First-principles data

Rh(111) surface carrying 8.0 adsorbed chlorine atoms per nm², with no termination before adsorption, 0.75 nm² surface cell by r2SCAN+rVV10 (remark: r2SCAN+rVV10's magnetism here may be an artefact) -> back bonds broken per computational cell 0
GaN(10$\bar{1}$0):NH$_2$,H (one NH$_2$ per top Ga, one H per top N) + 1.0 HF nm⁻², 0.99 nm² surface cell by r2SCAN+rVV10 -> back bonds broken per computational cell 0